Simulation summary

Task: estimate the GGA-PBEsol result for diffusion of H along the boundary of a Σ7 (321)[-111] symmetric tilt bicrystal of fcc Rh (remark: the same calculation in r2SCAN missed its lab check).
Answer: segregation energy from its most stable site in bulk Rh (negative if bound) -0.26 eV